Calculated properties

Co<sub>3</sub>GaC [#221]; SOGGA; lowest optical phonon frequency at Γ (imaginary shown as negative) 171.3 cm⁻¹
Sc<sub>3</sub>Cu<sub>2</sub>Si<sub>4</sub> [#12]; SevenNet-l3i5 (machine-learned potential); E<sub>f</sub> -0.66 eV/atom
tetragonal Mo2B [I4/mcm], -1.5% biaxial strain in the (100) plane; r2SCAN; cell length c 4.686 Å; density 9.370 g/cm^3; nearest-neighbor distance averaged over all atoms 2.353 Å; d<sub>min</sub>(Mo–first shell) 2.357 Å; d<sub>max</sub> from Mo to its first coordination shell 3.023 Å; strain along the (100) plane normal 1.296 % [measured: unstrained Mo2B (C16, I4/mcm): a = 5.547, c = 4.739 Å; unstrained Mo2B (I4/mcm): density 9.31 g/cm³ (X-ray density)]
MgLu<sub>2</sub>HfO<sub>6</sub> [#146]; r2SCAN; median ħω of optical transitions 9.988 eV